First-principles data

amorphous gallium-zinc oxide (2:1 Ga:Zn), Ga atom (neighbours O at 1.81, 1.84 and 1.91 Å; H at 1.54 Å; nearest metal Zn at 3.03 Å; 1.54 Å from the defect) at an O vacancy holding one H (charge +1; as H on metal; the missing O was bonded to 2 Ga and 1 Zn; nearest metals Ga at 2.1 Å, Zn at 2.4 Å, Ga at 2.5 Å, Ga at 2.6 Å and Zn at 3.2 Å)
functional: DFT-r2SCAN
remark: not checked against measurements; a learned potential made the glass; without the cell's charged background, about 0.2 eV higher per unit of positive charge; with the core hole its sign may differ
initial-state Ga 1s core-level shift (CLS) from the mean Ga binding energy in the defect-free film: 0.17 eV
ΔEB(Ga 1s, initial state) with respect to the same site in the defect-free cell: -0.16 eV

COOH adsorbed on Ru(0001) precovered with 1.3 cod per nm², 1.59 nm² cell, cod: 1,5-cyclooctadiene
functional: optB88-vdW//rev-vdW-DF2
remark: the same calculation in rev-vdW-DF2 missed its lab check on clean surfaces; the clean surface's cell may differ in width
change in E_ads with respect to the pristine surface (positive = less strongly bound): -0.15 eV

Nb(110) slab, initially bare, with I surface coverage of 4.3 atoms per square nanometre, reaction I(g) → I(surface), cell area 0.92 nm²
functional: RPBE//r2SCAN+rVV10
remark: r2SCAN+rVV10 missed its lab check
mean energy of reaction for building up this coverage from zero: -3.34 eV

monoclinic Ga2O3, oxygen vacancy neighboring a lithium atom occupying a gallium lattice site, charge +1, spin 1/2, on the Ga site with 4 O at a mean 1.84 Å and the O site with 3 Ga at a mean 1.91 Å, about C1 symmetry, nucleus: O with 3 Ga at 1.86 to 1.90 Å, 2.9 Å from the atom with the most spin
functional: PBEsol on HSE06 geometries
a_iso(¹⁷O): -2.21 MHz
anisotropic ¹⁷O hyperfine coupling constant b (A∥ = a + 2b): -7.44 MHz
¹⁷O nuclear quadrupole coupling e²Qq/h: 5.86 MHz
spin-up minus spin-down electron count in the atom's Voronoi cell: 0.044 electrons

HfZrO4 (space group Pc), yttrium atom occupying a zirconium lattice site neighboring a nitrogen atom occupying an oxygen lattice site, polar orthorhombic phase, alternating Hf and Zr (001) planes, +1 charge state, 3-fold coordinated O site, C1 symmetry
functional: RPBE at r2SCAN's lattice
N-O bond distance at the defect site: 1.387 Å

P21/c monoclinic phase of HfO2 with C dopants at 3.12% of anion sites and charge-neutralizing O vacancies at 3.12% of sites, Hf32C2O60 supercell, cell shape and volume relaxed to zero stress
functional: HSE06 on r2SCAN+rVV10 geometries
remark: not checked against measurements
energy relative to the polar o-phase (Pca2_1): -97.9 meV per formula unit

clean NiSi(010) (Pnma setting, b the shortest axis), surface Si atom (bonded to 4 Ni and Si, and to Cl of the adsorbate; level with the adsorbate-free surface's top heavy atom) beside intact adsorbed GaCl3, at a coverage of 0.89/nm²
functional: RPBE ΔSCF on r2SCAN+rVV10 geometries
remark: its lab check passed, but had no case like this; the thin slab distorts; the surface is metastable, as it has a lower form; partly dissociated, with a bond stretched by over 18%; at best metastable, as a reacted form is lower
Si 2p3/2 binding energy (referenced to the Fermi level, calibrated to one measured line): 100.00 eV
EB(Si 2p3/2) − EB(substrate Si 2p3/2): 0.33 eV

intermediate in the aqueous oxidation of the Si-H bond of Si(OSiH3)(SiH3)2-H (a cluster model of silicon's native oxide) by peracetic acid with HF, 3 further explicit waters, etchant at 1 mol/L, its parts already together, multistep oxidation; at this point: adduct
functional: B3LYP-D4/C-PCM
distance between the central Si and the leaving H: 1.558 Å

Bi3SbTe6 (space group R-3m), interstitial molybdenum atom, atomically ordered alloy
functional: r2SCAN+rVV10
remark: this charge state isn't settled
nearest-neighbour distance dNN of Mo (neighbour: Sb), charge +2: 2.77 Å
nearest-neighbour distance dNN of Mo (neighbour: Sb), charge +1: 2.77 Å
nearest-neighbour distance dNN of Mo (neighbour: Sb), charge 0: 2.68 Å

cubic Sc2O3, bromine atom occupying an oxygen lattice site
functional: r2SCAN with HSE06 band edges
remark: a further charge may be stable; this method missed its lab check
lowest stable charge state: -1 e

MgZnO2 (Pmc21) with 6.25% of the Zn sites occupied by Al (1.3×10²¹ cm⁻³), ordered alloy, periodic dopants in charge state q = 0, undoped lattice parameters from r2SCAN, w/o SOC
functional: DFT-r2SCAN
remark: the same calculation in HSE06 missed its lab check
EF − EV: 3.729 eV
absorption-edge blueshift: 1.084 eV
electron Drude effective mass: 0.507 m0
Drude plasma frequency: 1.90 eV

bare Cu(111), one impact of a neutral 50 eV Ar atom, incident along the normal, on a line that passes 1.39 Å from Cu at the top and 1.43 Å from Cu at the top, slab at 0 K
functional: DFT-r2SCAN
remark: not checked against measurements; a longer run might end differently; one trajectory, not a mean
permanent energy change of the relaxed substrate and any sputtered or scattered species at rest, referenced to the unbombarded substrate and free projectile: 2.02 eV